First-principles data

Calculations on S substituting for O (2-fold site) in ZnWO4 (P2/c) (1 in 16) with WC (remark: doubtful: it includes the strain energy of another functional's geometry) yield a ΔE_sub of 4.00 eV.